{"compound": "Co4Ni2Ir3", "space_group": "C2/m", "method": "DFT-r2SCAN", "formation energy from the elements [eV/atom]": 0.04}
{"compound": "RbBe2Br5", "space_group": "C2", "method": "r2SCAN+rVV10", "formation energy from the elements [eV/atom]": -1.39}
{"compound": "CsScGe2Br8", "space_group": "P-3", "method": "r2SCAN+rVV10", "formation energy from the elements [eV/atom]": -1.27}
{"compound": "Ba2BiGa11O20", "space_group": "Cm", "method": "DFT-r2SCAN", "formation energy from the elements [eV/atom]": -2.19}
{"compound": "Ti2Fe2CoIrGa2", "space_group": "P-4m2", "method": "DFT-r2SCAN", "formation energy from the elements [eV/atom]": -0.47}
{"compound": "C18H12CuN2O2", "space_group": "P21/c", "method": "r2SCAN+rVV10", "formation energy from the elements [eV/atom]": -0.08}
{"compound": "SrTa2Nb2O6", "space_group": "P4/mmm", "method": "DFT-r2SCAN", "formation energy from the elements [eV/atom]": -2.66}
{"compound": "La3MgAg4", "space_group": "P4/mmm", "method": "DFT-r2SCAN", "formation energy from the elements [eV/atom]": -0.21}
{"compound": "Tl2NbOCl5", "space_group": "I4mm", "method": "r2SCAN+rVV10", "formation energy from the elements [eV/atom]": -1.63}
{"compound": "HfPtSb", "space_group": "Pnma", "method": "DFT-r2SCAN", "formation energy from the elements [eV/atom]": -0.70}
{"compound": "Ir2CrGe", "space_group": "I4/mmm", "method": "DFT-r2SCAN", "formation energy from the elements [eV/atom]": -0.29}
{"compound": "CsRb2KCl4", "space_group": "P2/m", "method": "r2SCAN+rVV10", "formation energy from the elements [eV/atom]": -2.27}
{"compound": "YAsS", "space_group": "P4/nmm", "method": "DFT-r2SCAN", "formation energy from the elements [eV/atom]": -1.78}
{"compound": "Cu5Al", "space_group": "C2/m", "method": "DFT-r2SCAN", "formation energy from the elements [eV/atom]": -0.13}
{"compound": "TiCoRuGe", "space_group": "F-43m", "method": "DFT-r2SCAN", "formation energy from the elements [eV/atom]": -0.55}
{"compound": "Ce4Rh4Si3", "space_group": "C2/c", "method": "DFT-r2SCAN", "formation energy from the elements [eV/atom]": -0.99}